crystal  system  functional  remark  log10(k_rev/s⁻¹) at 300 °C, per site at unit coverages
reaction Si2H6* → 2 SiH3* on Rh(211) precovered with 1.7 hfac per nm²  1.78 nm² cell, hfac: hexafluoroacetylacetonate  harmonic transition-state theory on rev-vdW-DF2  this method missed its lab check on clean surfaces' barriers; an adsorbed state may be short-lived; the layer has a lower arrangement that the search missed; the layer rearranges into a higher form than its reference, and a lower one may exist; the search may have missed a lower arrangement of the layer; the path may rise further; only an estimate, as no saddle converged  -29.8
reaction Ru(cymene)* + O* → Ru(cyclo[C(CH(CH3)2)CHCHC(CH2)CHCH])* + OH* on Ru(0001)  cymene: p-cymene  harmonic transition-state theory on RPBE//rev-vdW-DF2  an adsorbate's ring lies on the surface, and has nearly left its metal; no saddle, and the path may rise further  11.2
reaction SiClN(C(CH3)(NCH(CH3)2))(CH(CH3)2)* → SiN(C(CH3)(NCH(CH3)2))(CH(CH3)2)* + Cl* on Ni/Si-terminated NiSi(010) (axes b < a < c)  -  harmonic transition-state theory on rev-vdW-DF2  this method missed its lab check on barriers; the surface itself rearranges  3.0